First-principles data

According to PBE, Cd2 Hg1 S1 Se3 Zn1 (Pm, #6) has a formation energy referenced to the Pm phases of Cd2Hg2SSe3 and Cd2Zn2SSe3 of -2.769 meV/atom.